Compound, Space group, Case, Method, Remark, Result
PtBi5, Cm, -, r2SCAN+rVV10, -, field gradient Vzz (Pt) 2.48 ×10²¹ V/m²; field gradient's asymmetry (Pt) 0.20
MnThI6, P-31m, -, r2SCAN with spin–orbit coupling, -, "orbital moments (spins along [1 0 −3], Mn) 0.030 μB; orbital moments (spins along [301], Mn) 0.029 μB"
orthorhombic ScAu, Cmcm, -, DFT-r2SCAN, -, field gradient Vzz (Au) 26.3 ×10²¹ V/m²; field gradient's asymmetry (Au) 0.08
film of orthorhombic Pd3Te2 (010) on cubic RuS2 (100), -, -, r2SCAN+rVV10, this method failed a lab check: work of separation, work of separation 1.51 J/m²
In3AlAs4, P-43m, -, r2SCAN+rVV10 and r2SCAN, -, hole polaron mass 0.53 m_e
tetragonal BaSr4Zn, P4/mmm, -, DFT-r2SCAN, -, universal anisotropy index 1.0
tetragonal Ti2CoAl, I4/mmm, -, DFT-r2SCAN, -, volume 14.6 Å³/atom
orthorhombic Ba5Bi2P, Pnma, -, r2SCAN+rVV10, -, formation energy -1.19 eV/atom
trigonal WMo2Se6, P3m1, electrons in the conduction band, r2SCAN with spin–orbit coupling, "The undoped crystal's own electrons and holes change the coefficient by 10 μV/K or more up to 10¹⁸ per cm³ at 900 K, and the second set's often at heavier doping and lower temperature too. Those values hang on the gap, and on giving electrons and holes the same relaxation time. r2SCAN usually makes a gap too narrow. HSE06 gives these bands a gap of 1.30 eV", highest power factor over relaxation time (300 K) 21 ×10¹⁰ W/(m K² s); highest power factor over relaxation time (600 K) 45 ×10¹⁰ W/(m K² s); highest power factor over relaxation time (900 K) 61 ×10¹⁰ W/(m K² s)
film of monoclinic Ir4Si5 (001) on tetragonal NbP (001), -, -, r2SCAN+rVV10, the work of separation and contact potential missed their lab checks, work of separation 2.63 J/m²; contact potential 0.11 eV
Cu3POSe3, Cm, "F on O's site, in the growth that favours it most", r2SCAN with HSE06 band edges, -, formation energy with Fermi level at valence band top (charge +1) 0.56 eV
monoclinic Ag2SiS3 (001)/cubic BP (100) heterostructure, -, -, r2SCAN+rVV10 with HSE06 band edges, -, valence offset (film less substrate) -1.12 eV; conduction offset (film less substrate) -0.55 eV